First-principles data

We ran rev-vdW-DF2 on adsorbed SiFI2 on the Ni-terminated (100) surface of δ-Ni2Si (axis convention b < a < c) (remark: some starts fell apart, so it may be short-lived) and found that its minimum adsorbate–surface Si–Ni distance is 2.20 Å, its minimum adsorbate–surface I–Ni distance is 2.55 Å, its d(F–Si) in the adsorbate is 1.61 Å and its longest Si–I bond in the adsorbed species is 2.79 Å.
When MgO(100) (initially clean) + 11.4 HBr(ads) per nm² (1.41 nm² slab cell) is calculated with r²SCAN+rVV10 (remark: a rebuilt layer, which a real surface needn't reach; from a provisional projection), the H-O ICOHP (avg.), added H attached to 1 O is -9.18 eV and the average H–O ICOBI of added H atoms coordinated to 1 O is 0.75.
When Al at the Σ11 [1-10] symmetric tilt grain boundary with (113) boundary plane in fcc Ir (occupying Ir lattice sites, 1.17 solutes per nm²) is calculated with PBEsol + Landauer transport (remark: the same calculation in r2SCAN missed its lab check on pure metals' clean boundaries; may not be converged), the ΔRA relative to the clean boundary is 0.073 fΩ m², the specific resistance is 0.351 fΩ m², the average reflection probability R is 41.9 % and the areal Landauer conductance is 1.192 ×10¹⁵ S/m².
When a Ga vacancy (V_Ga) in monoclinic gallium oxide (+2 charge state, spin-3/2, at the Ga site with 4 O neighbors at an average distance of 1.84 Å, near-C1 symmetry) is calculated with r²SCAN on HSE06 geometries (remark: a lower, rearranged state exists; the state is in doubt; the ground state is unsure), the total gallium spin population is -0.05 electrons and the total oxygen spin population is 3.05 electrons.
We ran r²SCAN + spin-orbit coupling + Boltzmann transport with a constant mean free path on Ta3Ru5B2 (P4/mbm) (DFT-r2SCAN optimised crystal structure) (remark: the same calculation in r2SCAN missed its lab check; so anisotropic that a polycrystal's value can lie far from the mean) and found that its ordinary RH (B ∥ a, B → 0, 295 K) is -7.20 ×10⁻¹⁰ m³/C, its low-field ordinary Hall coeff. (295 K, B ∥ c, n-type negative) is 96.7 ×10⁻¹⁰ m³/C and its directional mean of the ordinary Hall coefficient for ωcτ ≪ 1 at 295 K (RH < 0 for electrons) is 27.4 ×10⁻¹⁰ m³/C.
When the gas-phase dissociative ionization e⁻ + InMeI → InMe⁺ + I + 2 e⁻ is calculated with PBE0-D3(BJ)//ωB97X-D3(BJ) (remark: not checked against measurements), the reaction threshold energy from thermochemistry at 0 K is 9.08 eV.
When the etch step (*Si)SiCl3 + *Ge-Cl → *Si-*Ge + SiCl4(g), where the two that stay were already bonded before the step (SiCl4 leaving, with a neighbour's Cl; once the site has reacted with 2 HCl) on Si0.5Ge0.5(100)-(2×1), with one Cl on each dimer atom (1.22 nm² cell) is calculated with transition-state theory on HSE06-D3(BJ)//r²SCAN+rVV10 with a ωB97M-V cluster correction (remark: r2SCAN+rVV10 missed its lab check on barriers; includes the strain of a crowded layer; one random arrangement of the alloy), the log10 of the rate constant of the barrier-crossing step at 25 °C, with k in s⁻¹ is -10.7, the log10 of the rate constant of the barrier-crossing step at 250 °C, with k in s⁻¹ is -0.4 and the log10 of the rate constant of the barrier-crossing step at 600 °C, with k in s⁻¹ is 5.1.
When one H2O molecule in Si28B24N54C8H10 model of amorphous SiBCN with 8 at.% hydrogen (at the transition state in the bottleneck of one simulation cell, centered 1.7 Å from the nearest atom of the unperturbed glass, shortest contact O···B 1.63 Å) is calculated with r²SCAN+rVV10 (remark: the glass is a bond-switching model; for the intact gas, which may also react with the glass; the gas only turns or shifts at the saddle), the 7th highest harmonic frequency of the guest (host atoms fixed) is 380 cm-1 and the 8th highest harmonic frequency of the guest (host atoms fixed) is 250 cm-1.
When N in an interstitial site at the commensurate RuAl(110)/3C-SiC(111) interface with Si termination on the SiC side (area per solute 1.64 nm², supercell with 13:20 surface cells, rotation angle 16.1°, in-plane strains in SiC of 0.8% and -1.3%) is calculated with r²SCAN (remark: not checked against measurements; an idealized interface, with no sites tried inside the SiC; includes a transfer of charge that parted faces wouldn't have), the bulk-to-free-surface segregation energy of an interstitial solute, bulk RuAl to SiC fracture surface (negative ⇒ segregation favoured) is -1.73 eV.
We ran rev-vdW-DF2 on an ordered monolayer of the phosphonic acid C12H27O3P (R-PO(OH)2 → RPO3H* + ½ H2, R = dodecyl) on bare W(110) surface (4.04 × 10¹⁴ molecules/cm², 2 per cell) (remark: not checked against measurements) and found that its ΔE_rxn per molecule (vs uncoated surface + gas, negative if favourable) is -3.65 eV, its SAM formation energy per area vs the unfunctionalized surface and gas-phase precursor (favorable when negative) is -14.7 eV/nm² and its Φ_bare is 5.12 eV.
We ran ωB97X-D3(BJ) on the vapor-phase ligand metathesis of SiHCl3 with Zn(C2H5)2 giving SiHCl2CH2CH3 and Zn(C2H5)Cl and found that its reaction entropy change ΔS at 298 K and a pressure of 1 bar is -1.9 J/(mol K) and its ΔZPE of reaction is 3.5 kJ mol⁻¹.
We ran r²SCAN on Mn at the Σ3 [1-10] symmetric tilt grain boundary with (111) boundary plane in bcc Mo (occupying Mo lattice sites, 5.82 solutes per nm²) and found that its minimum Mn-Mo internuclear distance is 2.31 Å, its Bader-analysis charge state of the manganese solute (negative = electrons gained) is -0.22 e and its segregation-induced normal expansion of the grain boundary, relative to the undecorated boundary is -0.30 Å.
When the ligand transfer F* + BCl3 → Cl* + BFCl2, which hands Cl to a top Al atom (originally bonded to 6 F; already with 2 Cl in place of as many F) on α-AlF3(01-12) at its sixfold site (1.92 nm² cell) is calculated with r²SCAN+rVV10 (remark: not checked against measurements), the initial-state adsorption energy E_ads (negative values indicate binding) is -1.10 eV and the ΔE from separated reactants to adsorbed products, prior to desorption is 1.61 eV.
We ran r²SCAN+rVV10 on substitutional Sc on the Ga site at the 180° domain wall lying in the (10-10) plane of wurtzite GaN (IDB*-type inversion domain wall (zigzag), defect in the 0 charge state, areal defect density 1/99 Å⁻², flat-wall migration) (remark: not checked against measurements) and found that its Eb (wall step through the defect, easier direction) is 3.257 eV, its activation energy of the single wall step that crosses the defect, taken in the harder direction is 3.390 eV, its highest overall energy barrier for domain-wall motion past the defect in the easier direction is 3.562 eV, its overall migration barrier of the domain wall past the defect in the harder direction is 3.575 eV and its total barrier to moving the same area of domain wall with no defect present is 3.439 eV.
When PbTaS2 (P6_3/mmc) (DFT-r2SCAN optimised crystal structure) is calculated with HSE06 + Boltzmann transport with a constant mean free path (remark: not checked against measurements), the transverse orbital magnetoresistance Δρ/ρ at Bλ = 100 T nm (averaged over three axes) is 1.0 %, the transverse orbital magnetoresistance Δρ/ρ at Bλ = 1000 T nm (averaged over three axes) is 20 %, the orbital contribution to the longitudinal magnetoresistance at Bλ = 100 T nm, averaged over x, y and z is 0.48 % and the orbital contribution to the longitudinal magnetoresistance at Bλ = 1000 T nm, averaged over x, y and z is 5.8 %.
We ran r²SCAN ΔSCF on r²SCAN+rVV10 geometries on a surface O atom (bonded to 2 Al; 1.9 Å below the adsorbate-free surface's top heavy atom) beside intact adsorbed InMe3 on amorphous Al2O3 bearing 7.2 fluorine atoms per square nanometer (θ = 0.90 nm⁻²) (remark: its lab check passed, but had no case like this; one small patch, and a learned potential made the glass; the surface is metastable, as it has a lower form; at best metastable, as a reacted form is lower; a bond of the surface opens) and found that its O 1s core-electron binding energy (CEBE) from the adsorbate-free substrate's vacuum level on a scale anchored to one measured line is 536.19 eV, its O 1s binding energy shift relative to the substrate peak is -1.53 eV, its O 1s BE shift from the substrate line (initial-state part only) is -1.76 eV and its core-hole screening contribution to the O 1s BE shift relative to the substrate signal is 0.23 eV.
When an O atom (bonded to 2 In and 1 Ga at 1.80 to 2.20 Å) in low-density amorphous structure of InGaZnO4 at 5.24 grams per cubic centimetre (defect-free, melt-quenched sample 7) is calculated with r²SCAN (remark: such values missed their lab check; a learned potential made the glass), the ¹⁷O quadrupole coupling C_Q (eQV_zz/h) is 4.62 MHz and the ηQ is 0.71.
When an isolated neutral Sb–Ta atom pair (lowest electronic state found, head-on collision, vs. center-of-mass energy) is calculated with scalar-relativistic Hartree-Fock (remark: not checked against measurements; lacks spin-orbit coupling, which matters here), the r_min at 1 eV is 2.223 Å, the r_min at 3 eV is 2.081 Å, the r_min at 10 eV is 1.844 Å, the r_min at 30 eV is 1.572 Å and the r_min at 100 eV is 1.263 Å.
We ran r²SCAN+rVV10 on the reaction RuO4 → RuO3* + O* (with further changes of bonds, opening one of the surface's Si-N bonds) on amorphous Si3N4 functionalized with fluorine at 4.3 atoms/nm² and NH at 4.3 groups/nm² (in-plane cell area 1.16 nm²) (remark: this method missed its lab check on barriers; a higher saddle may lie on the way; an unconfirmed saddle; its edge-sharing tetrahedra may be unusually reactive; one patch of a glass that a learned potential made; the slab has a lower form) and found that its activation energy from the adsorbed state is 0.97 eV and its ΔE‡ relative to the separated reactants is 0.40 eV.
When [Co(C3H5O3)(H2O)5]⁺(aq) (octahedral, quartet, ligand bound by 1 carboxyl O, protonated at alcohol O; ligand, in any protonation state: L-lactate) is calculated with B3LYP-D4/C-PCM with no outer waters, the Co–O(carboxyl) bond length is 2.073 Å, the min. Co–water bond length is 2.114 Å and the longest Co–O(H2O) bond is 2.143 Å.
When the reaction O-[C3H9Si]* + MoO2Cl2 → O-MoOCl2(O[C3H9Si])* at a full inhibitor layer of (dimethylamino)trimethylsilane (bound by SiMe3(NMe2) + H* → SiC3H9* + C2H7N; 3.9 per nm²) on a-Ta2O5 slab with 4.7 surface OH per nm² (in-plane cell area 1.27 nm²) is calculated with ωB97M-V//r²SCAN+rVV10 (remark: not checked against measurements; one patch of a glass that a learned potential made; the slab has a lower form), the ΔE‡ relative to the separated reactants is 1.85 eV, the activation energy from the adsorbed state is 2.29 eV and the reaction energy from the separated reactants to the adsorbed products is 0.34 eV.
When NbO(OH)3(g) dissociating to NbO(OH)2(g) and OH(g) is calculated with PBE0-D3(BJ)//ωB97X-D3(BJ) (remark: not checked against measurements), the energy required to break the bond at T = 0 K is 5.00 eV.
When the reaction CHCNH2* → CCNH2* + H* on Co(0001) is calculated with rev-vdW-DF2, the transition-state C–H bond length for the bond being broken is 1.69 Å, the magnitude of the imaginary frequency at the transition state in the rigid-slab approximation is 808 cm-1, the net QTAIM charge on the adsorbate in the transition state is -0.64 e and the ZPE(TS) − ZPE(reactant state) is -0.14 eV.
When RuO2_ads → RuO_ads + O_ads on aluminum-terminated RuAl(100) is calculated with RPBE//rev-vdW-DF2 (remark: an earlier saddle may be higher; only an estimate, as no saddle converged), the ETS − EIS, with the adsorbed reactant as initial state is 0.71 eV and the TS energy vs. gas-phase reactant is -4.69 eV.
We ran ωB97M-V/SMD//B3LYP-D4 on the first transition state in the aqueous cleavage of the Si-H bond of Si(BH3⁻)(SiH3)(OH)-H (a cluster model of silicon with boron) by OH⁻ (3 further explicit waters, etchant at 1 mol/L, associative path; at this point: Si-O forms) (remark: continuum solvation is poor at so high a charge) and found that its Wiberg bond order between the central Si and the leaving H is 0.90, its IAO charge on the central Si atom is 0.79 e, its IAO charge on the leaving H is -0.20 e and its Wiberg bond order of the Si–O bond being formed is 0.26.
We ran ωB97M-V//ωB97X-D3(BJ) on the breakup of the free negative ion RuO(OH)2⁻ into Ru(OH)2⁻ and O fragments (remark: not checked against measurements) and found that its dissociation energy (T = 0 K) is 5.05 eV.
When an In atom (bonded to 6 O; 3.64 Å from the defect) at interstitial H (charge -1; as a hydroxyl; nearest metals Ga at 2.3 Å, In at 2.4 Å, In at 2.6 Å, Zn at 2.7 Å and In at 2.7 Å) in a-In–Ga–Zn–O with cation ratio In:Ga:Zn = 4:1:1 is calculated with HSE06 on r²SCAN geometries (remark: such values missed their lab check, which had only other elements; a learned potential made the glass; metals trap two of the electrons, and in HSE06 such forms are almost never as stable as charge +1), the indium-115 quadrupolar coupling C_Q is 173 MHz.
When MeOH adsorbed on bare AlN(10-10) (coverage 1.08 per nm², reacted: split into CH3O (on Al) and H (on N), 1 O-H bond opened) is calculated with r²SCAN+rVV10 (remark: not checked against measurements; other products may be lower), the ΔE_ads, reactive, from the gas phase (exothermic < 0) is -3.13 eV.
We ran ωB97M-V/SMD//B3LYP-D4 on the aqueous cleavage of the Si-O bond of SiF3-OSi(NH2)3 (a cluster model of silicon oxynitride) by water (3 further explicit waters, in pure water, associative path) (remark: this method missed its lab check) and found that its ΔE(IM3, adduct) relative to separated reactants is -37.1 kJ mol⁻¹, its E_elec rel. to isolated reactants (TS4, Si-O breaking) is -27.7 kJ mol⁻¹ and its electronic energy of the exit-channel complex relative to the separated-reactant asymptote is -93.5 kJ mol⁻¹.
We ran r²SCAN on HSE06 geometries on Sn on Si's site next to interstitial H in alpha-quartz SiO2 (P3221) (charge 0, spin 1/2, about C1 symmetry, nucleus: O with 2 Si at 1.62 Å, 2.97 Å from the atom with the most spin) and found that its CQ(¹⁷O) is -5.21 MHz and its Voronoi spin population of the atom is 0.078 electrons.
We ran DFT-LDA on a 4-monolayer WS2 film with an AbA BaB AcA CaC layer arrangement (site letters run upward through the stack, cations lowercase and anions uppercase) (remark: not checked against measurements; the LDA lacks long-range dispersion) and found that its interlayer E_bind (per interface) is 12.49 meV/Å².
We ran HSE06 on r²SCAN+rVV10 geometries on monolayer NbOI2 in the NbOI2-type structure (-4% in-plane biaxial strain, relaxed starting from a polar phase) (remark: not checked against measurements; it has no polar well) and found that its theoretical bandgap is 1.31 eV.